DFT results

According to r2SCAN, Ni₃PdTi₂HfP₄ (Pm) (fixed HfTi₂PdNi₃As₄ cell) has a DOS near EF (about ±0.4 eV) of 0.385 states/eV per atom, a Voigt–Reuss–Hill shear modulus of 62.31 GPa, an isotropic Young's modulus in the Voigt–Reuss–Hill (VRH) scheme of 155.1 GPa, a νH of 0.244, a polycrystalline longitudinal sound velocity of 5.279 km s⁻¹ and a polycrystalline shear wave velocity of 3.070 km s⁻¹.

According to PBEsol, Ti12CO3N2 (Cmm2) (at 10 GPa) has a DOS near EF (about ±0.4 eV) of 0.513 states/eV per atom.

According to PBEsol, Al₆NiCu₃Co₂ (Pm) (ε_[001] = +1.5%, uniaxial) has a DOS near EF (about ±0.4 eV) of 0.387 states/eV per atom, a strain energy of 1.542 meV per atom and a uniaxial normal stress (compression negative) of 2.966 GPa.

At the r2SCAN level, Cu₄CaSbAs (Cmmm) (under 6 GPa pressure) shows a DOS near EF (about ±0.4 eV) of 0.208 states/eV per atom.

At the vdW-DF2 level, PtSn₂NbSe₈ (P2/m) shows a DOS near EF (about ±0.4 eV) of 0.362 states/eV per atom.

At the MN12-SX level, AlPt₂ (Pnma) (biaxial ε∥ = +2.4%, (010) plane) shows a DOS near EF (about ±0.4 eV) of 0.265 states/eV per atom.

According to r²SCAN-L, CuNiLaNaAs₂ (P-6m2) (biaxial ε∥ = +0.8%, (0001) plane) has a DOS near EF (about ±0.4 eV) of 0.556 states/eV per atom.

At the PBEsol level, Ta2V2Cr7WMo4 (I-42m) shows a DOS near EF (about ±0.4 eV) of 0.621 states/eV per atom.

According to HSE06, Bi₆Sn₃SbAs₂ (C2/m) has a DOS near EF (about ±0.4 eV) of 0.485 states/eV per atom.

At the r2SCAN level, ordered TaW₀.₂₅Mo₀.₇₅ (C2/m) shows a DOS near EF (about ±0.4 eV) of 0.765 states/eV per atom and a relative energy vs. Pmmm ordering of 0.086 meV per atom.

At the r²SCAN+rVV10 level, Nb2W3S2Se8 (P3m1) shows a DOS near EF (about ±0.4 eV) of 0.434 states/eV per atom.

According to LDA, WTiV₂S₈ (Pmm2) has a DOS near EF (about ±0.4 eV) of 0.534 states/eV per atom, a spin polarization near EF of 11.09 % and a highest spin moment of any atom of 0.781 μ_B.

According to HSE03, Pd₆FeHf (P4/mmm) (fixed HfTiPd₆ cell) (remark: doubtful: the average over energy may be far from the value at the Fermi level itself, and can even change the other way) has a DOS near EF (about ±0.4 eV) of 0.289 states/eV per atom.

At the PBEsol level, Ir₂As₅O₁₂ (C2/m) shows a DOS near EF (about ±0.4 eV) of 0.368 states/eV per atom, a spin polarization near EF of -1.72 % and a highest spin moment of any atom of 0.231 μ_B.

At the rSCAN level, ordered In₀.₅Ga₀.₅Se (Fd-3m) shows a DOS near EF (about ±0.4 eV) of 0.284 states/eV per atom.

At the r²SCAN+rVV10 level, Zn₄Pd₇NiHf₄ (P-43m) (fixed Hf₄NiPd₇Sn₄ cell) shows a DOS near EF (about ±0.4 eV) of 0.565 states/eV per atom.

At the PBEsol level, GaMg₆Ba₂Si₂ (Cm) shows a DOS near EF (about ±0.4 eV) of 0.460 states/eV per atom.

At the PBEsol level, Sn₃Ni₄Sb (Pmm2) shows a DOS near EF (about ±0.4 eV) of 0.475 states/eV per atom.

According to HSE06, Al₃Ru₄Nb (I4/mmm) has a DOS near EF (about ±0.4 eV) of 0.311 states/eV per atom.

At the r2SCAN level, AlPd₃Ni₃Ti₅ (Imm2) (under 6 GPa pressure) shows a DOS near EF (about ±0.4 eV) of 1.007 states/eV per atom.

At the r2SCAN level, Ni₇PtCoFe₃ (Pmmm) (biaxial ε∥ = +1%, (001) plane) shows a DOS near EF (about ±0.4 eV) of 0.567 states/eV per atom, a spin polarization near EF of -50.76 % and a highest spin moment of any atom of 3.146 μ_B.

At the HSE12s level, NiPdRu₂SiGe₃ (P1) (P1-ordered, unlike-pair fraction 17%) shows a DOS near EF (about ±0.4 eV) of 0.225 states/eV per atom.

According to PBEsol, Au₅Mn (Pmmn) (biaxial ε∥ = +2.4%, (100) plane) has a DOS near EF (about ±0.4 eV) of 0.391 states/eV per atom, a spin polarization near EF of -25.30 %, a highest spin moment of any atom of 3.963 μ_B and a ⟨σ∥⟩ (tension positive) of 2.020 GPa.

At the GFN1-xTB (tight binding) level, SnTi3S8 (R-3m) (remark: doubtful: it relaxed to a cell whose proportions differ from the given one's by over 8%) shows a DOS near EF (about ±0.4 eV) of 0.592 states/eV per atom.